{"compound": "VZr3Hf2N6", "space_group": "C2", "system": "neutral Zr monovacancy (site 1 of 3), 36-atom supercell, referenced to the pure elements", "method": "PBEsol", "defect formation energy [eV]": 3.1}
{"compound": "ordered AlP0.4As0.6", "space_group": "R3m", "system": "neutral Li at an interstitial site, 40-atom supercell, referenced to the pure elements", "method": "LAK", "remark": "doubtful: it includes the strain energy of another functional's geometry", "defect formation energy [eV]": 1.0}
{"compound": "GeSi2N4", "space_group": "Pm", "system": "neutral Ge-on-Si antisite defect (site 1 of 4), 28-atom supercell, referenced to the pure elements", "method": "PBEsol", "remark": "doubtful: it includes the strain energy of another functional's geometry", "defect formation energy [eV]": 2.4}
{"compound": "Y3ScCu4", "space_group": "Im-3m", "system": "neutral Y-on-Cu antisite, 32-atom cell, from the pure elements", "method": "PBE", "defect formation energy [eV]": 2.1}
{"compound": "Si", "space_group": "Ia-3", "system": "neutral O interstitial, 32-atom cell, from the pure elements", "method": "PBE", "remark": "doubtful: it includes the strain energy of another functional's geometry", "defect formation energy [eV]": -2.7}
{"compound": "AlIn5N6", "space_group": "P3m1", "system": "neutral In monovacancy (site 1 of 5), 36-atom supercell, referenced to the pure elements", "method": "PBE", "remark": "doubtful: it includes the strain energy of another functional's geometry", "defect formation energy [eV]": 5.9}
{"compound": "Hf2Se3Te", "space_group": "P21/m", "system": "neutral Hf vacancy (next to 6 Se), 24-atom cell, from the pure elements", "method": "PBE+D3(BJ)", "defect formation energy [eV]": 6.1}
{"compound": "ordered Hf0.5Ti0.5Se2", "space_group": "P-3m1", "system": "neutral Hf monovacancy, 24-atom supercell, referenced to the pure elements", "method": "PBE+D3(BJ)", "defect formation energy [eV]": 6.7}
{"compound": "Sn3GeSi2N8", "space_group": "Pm", "system": "neutral N vacancy (site 8 of 8), 28-atom cell, from the pure elements", "method": "LAK", "remark": "doubtful: it includes the strain energy of another functional's geometry", "defect formation energy [eV]": 1.5}
{"compound": "Mo3B2", "space_group": "P4/mbm", "system": "neutral H at an interstitial site, B-rich limit, 30-atom supercell", "method": "PBE", "defect formation energy [eV]": 0.9}
{"compound": "zirconium silicon sulfide", "space_group": "Cmme", "system": "neutral Si monovacancy, +1.6% biaxial (110) strain, 24-atom supercell, elemental reference states", "method": "PBE", "remark": "doubtful: it includes the strain energy of another functional's geometry", "defect formation energy [eV]": 1.9}
{"compound": "MgGeFe4O8", "space_group": "F-43m", "system": "neutral O monovacancy (next to 1 Ge), 28-atom supercell, referenced to the pure elements", "method": "PBEsol", "defect formation energy [eV]": 3.3}
{"compound": "Al2PAs", "space_group": "P3m1", "system": "neutral H interstitial, 48-atom cell, from the pure elements", "method": "LDA", "remark": "doubtful: it includes the strain energy of another functional's geometry", "defect formation energy [eV]": 1.6}
{"compound": "ordered PbS0.5Te0.5", "space_group": "R-3m", "system": "neutral Li at an interstitial site, 28-atom supercell, referenced to the pure elements", "method": "WC", "remark": "doubtful: it includes the strain energy of another functional's geometry", "defect formation energy [eV]": -0.3}
{"compound": "In2Ga2As3Sb", "space_group": "P1", "system": "neutral As vacancy (site 3 of 3), 32-atom cell, from the pure elements", "method": "r2SCAN", "remark": "doubtful: it includes the strain energy of another functional's geometry", "defect formation energy [eV]": 2.7}
{"compound": "TiScN2", "space_group": "Pmmn", "system": "neutral N monovacancy (next to 2 Sc and 4 Ti), 32-atom supercell, referenced to the pure elements", "method": "PBE", "defect formation energy [eV]": 3.1}